Calculated properties

We ran transition-state theory on r²SCAN+rVV10 on the reaction Si-C + H2S → Si-SH + H-C of one molecule with one Si-C bond in hydrogenated amorphous silicon carbide (SiC:H) with 42% H (modelled as Si40C44H60) (at one 1.9 Å bond picked as typical, with the attacked Si bonded to 4 C, and the leaving C to 2 H and 2 Si at angles of 106°, 108° and 109° to the bond) (remark: not checked against measurements; the glass is a bond-switching model; other bonds change too; the highest of 2 saddles; rough, as the saddle's unstable mode wasn't resolved; no tunnelling or back reaction) and found that its log10 of the pre-exponential factor in s⁻¹ at 900 °C, including the zero-point contribution is 12.5. We ran transition-state theory on r²SCAN+rVV10 on the reaction As-Se + HF → As-F + H-Se of one molecule with one As-Se bond in amorphous As2Se3 (at one 2.4 Å bond picked as typical, with the attacked As bonded to 3 Se, and the leaving Se to 2 As at an angle of 106° to the bond) (remark: not checked against measurements; a learned potential made the glass; the highest of 2 saddles; a higher saddle may lie on the way; no tunnelling or back reaction) and found that its log10 of the pre-exponential factor in s⁻¹ at 25 °C, including the zero-point contribution is 13.5, its intrinsic rate constant at 400 °C with the molecule in place at the bond (log10 of the value in s⁻¹) is 3.4, its log10 of the number of reactions per bond per second at 400 °C when equilibrated with the gas at 1 bar is -0.8, its log10 of the pre-exponential factor in s⁻¹ at 400 °C, including the zero-point contribution is 12.9, its intrinsic rate constant at 900 °C with the molecule in place at the bond (log10 of the value in s⁻¹) is 7.3 and its log10 of the number of reactions per bond per second at 900 °C when equilibrated with the gas at 1 bar is 2.2. When the reaction B-O + HBr → B-Br + H-O of one molecule with one B-O bond in amorphous Si28B6P4O75 (BPSG, 3 B : 2 P : 14 Si) (one typical site, d(B–O) = 1.35 Å, ∠B–O–Si = 142°, attacked B coordination 3 O, leaving O coordination 1 B + 1 Si) is calculated with transition-state theory on r²SCAN+rVV10 (remark: not checked against measurements; the glass is a bond-switching model; the highest of 2 saddles; no tunnelling or back reaction), the log10 of the pre-exponential factor in s⁻¹ at 25 °C, including the zero-point contribution is 12.0, the intrinsic rate constant at 400 °C with the molecule in place at the bond (log10 of the value in s⁻¹) is 0.3, the log10 of the number of reactions per bond per second at 400 °C when equilibrated with the gas at 1 bar is -6.9, the log10 of the pre-exponential factor in s⁻¹ at 400 °C, including the zero-point contribution is 12.2, the intrinsic rate constant at 900 °C with the molecule in place at the bond (log10 of the value in s⁻¹) is 5.4 and the log10 of the number of reactions per bond per second at 900 °C when equilibrated with the gas at 1 bar is -1.7. When the reaction Ge-Ge + H2O → Ge-OH + H-Ge of one molecule with one Ge-Ge bond in vitreous GeSe (reacting bond 2.59 Å, picked for a low TS and a low product, attacked Ge CN = 2 Se + 1 Ge, leaving Ge CN = 3 Se + 1 Ge, angles to the bond 107°/116°/122°) is calculated with transition-state theory on r²SCAN+rVV10 (remark: not checked against measurements; a learned potential made the glass; the highest of 2 saddles; no tunnelling or back reaction), the log10 of the pre-exponential factor in s⁻¹ at 900 °C, including the zero-point contribution is 11.8. We ran transition-state theory on r²SCAN+rVV10 on the reaction Nb-O + NH3 → Nb-NH2 + H-O of one molecule with one Nb-O bond in amorphous Nb2O5 (at one 1.86 Å bond picked for a low product, with the attacked Nb bonded to 5 O, and the leaving O to 2 Nb at an angle of 110° to the bond) (remark: not checked against measurements; a learned potential made the glass; other bonds change too; the attacked bond doesn't fully break; no tunnelling or back reaction) and found that its log10 of the pre-exponential factor in s⁻¹ at 25 °C, including the zero-point contribution is 14.7, its log10 of the pre-exponential factor in s⁻¹ at 400 °C, including the zero-point contribution is 13.4 and its log10 of the pre-exponential factor in s⁻¹ at 900 °C, including the zero-point contribution is 13.1. When the reaction Si-Si + HCl → Si-Cl + H-Si of one molecule with one Si-Si bond in amorphous SiO_x (x = 1.75) in a supercell of composition Si40O70 (cleaving one typical 2.34 Å bond, attacked Si center with 3 O and 1 Si ligands, leaving Si with 3 O and 1 Si, angles to the bond at the leaving atom 102°, 115° and 120°) is calculated with transition-state theory on r²SCAN+rVV10 (remark: not checked against measurements; the glass is a bond-switching model; other bonds change too; the highest of 2 saddles; no tunnelling or back reaction), the log10 of the pre-exponential factor in s⁻¹ at 25 °C, including the zero-point contribution is 12.2, the intrinsic rate constant at 400 °C with the molecule in place at the bond (log10 of the value in s⁻¹) is 0.3, the log10 of the number of reactions per bond per second at 400 °C when equilibrated with the gas at 1 bar is -4.8, the log10 of the pre-exponential factor in s⁻¹ at 400 °C, including the zero-point contribution is 11.9, the intrinsic rate constant at 900 °C with the molecule in place at the bond (log10 of the value in s⁻¹) is 5.1 and the log10 of the number of reactions per bond per second at 900 °C when equilibrated with the gas at 1 bar is -0.4.